Computed values

ZrTiCo (Imma) by r²SCAN -> energy of formation -0.21 eV/atom
CsErCdSe₃ (Cmcm) by r²SCAN+rVV10 -> energy of formation -1.60 eV/atom
KFe(SeO₄)₂ (R3̄) by r²SCAN+U -> energy of formation -1.23 eV/atom
SrRhF₆ (Fm3̄m) by r²SCAN -> energy of formation -2.66 eV/atom
K₃YAc₂S₆ (C2/m) by r²SCAN+rVV10 -> energy of formation -2.18 eV/atom
La₂YZrP₄ (P2/m) by r²SCAN -> energy of formation -1.74 eV/atom
BaRuIn₃ (Pm3̄m) by r²SCAN -> energy of formation -0.39 eV/atom
Ti₂MnIr₂AuGa₂ (Pmm2) by r²SCAN -> energy of formation -0.58 eV/atom